W5Mo3 (Im-3m, No. 229), at the lattice parameters of Ta5Mo3
functional: r²SCAN
mean nearest-neighbor separation: 2.805 angstrom
mean W-site bond distance (CN = 8): 2.805 angstrom